Calculated properties

The (010) facet of Cs2Li3GaO4 (space group No. 72) (top layer Li, then Cs, from the bulk band edges) was studied in r2SCAN, where its electron affinity equals -1.8 eV.
A F-for-S substitution (F(S)) in Cd3TeS2 (space group No. 43) (site 8a at 0 0 0.64) was studied in r²SCAN+rVV10 with HSE06 band edges, where its transition level above valence band (+1/-1) equals 1.48 eV and its transition level below conduction band (+1/-1) equals 0.20 eV.
The (001) facet of Cs3HgCl5 (space group No. 62) (top layer Cl, then Cs) was studied in r²SCAN+rVV10, where its surface energy equals 0.2 J/m².
The (100) surface of BaNd2NiO5 (space group Immm) (ending in BaNd2NiO5 over BaNd2NiO5) was studied in r²SCAN+U, where its outer atoms move out from slab middle (Nd) equals -0.06 Å, its outer atoms move out from slab middle (Ni) equals -0.04 Å and its outer atoms move out from slab middle (Ba) equals -0.42 Å.